Simulation summary

Calculations on a C atom (in a molecule with no bond to the surface; bonded to 3 H and C; one of 8 alike) of intact adsorbed Hf(NEt2)4 on (101) surface of α-cristobalite SiO2 bearing 2.4 trimethylsiloxy and 2.4 OH groups per square nanometer (adsorption density 0.61 nm⁻²) with r2SCAN ΔSCF on r2SCAN+rVV10 geometries (remark: not checked against measurements; one of several forms of this termination) yield a core-level C 1s binding-energy shift (relative to C bonded to 3 H and C in gaseous Hf(NEt2)4) of -0.60 eV, an initial-state part of the C 1s shift (relative to C bonded to 3 H and C in gaseous Hf(NEt2)4) of -0.10 eV and a final-state (screening) part of the C 1s shift (relative to C bonded to 3 H and C in gaseous Hf(NEt2)4) of -0.50 eV.
With HSE06 ΔSCF on r2SCAN+rVV10 geometries, we obtain for a C atom (bonded to 3 H and N; one of 4 alike) of intact adsorbed Hf(NEtMe)4 on bare monoclinic HfO2(-111) (coverage 0.76 per nm²) (remark: not checked against measurements) a C 1s CLS referenced to C bonded to 3 H and N in free Hf(NMeEt)4, average of 4 like atoms of -0.70 eV.